First-principles data

Crystal, System, Method, Remark, Energy per metal atom referenced to the bulk phase of the metal [eV], Cluster binding energy per atom with respect to atoms in vacuum (> 0 if bound) [eV]
supported Zn2 cluster on low-cristobalite SiO2(101) covered with OSiMe3 at 2.4 groups/nm² and OH at 2.4 groups/nm², "best structure from the search, no reaction with the substrate", rev-vdW-DF2, the same calculation in r2SCAN+rVV10 missed its lab check; may include a change of the surface itself; an atom lies within the surface; a cluster changed between flat and heaped in this method; the flat form isn't level, 0.97, 0.14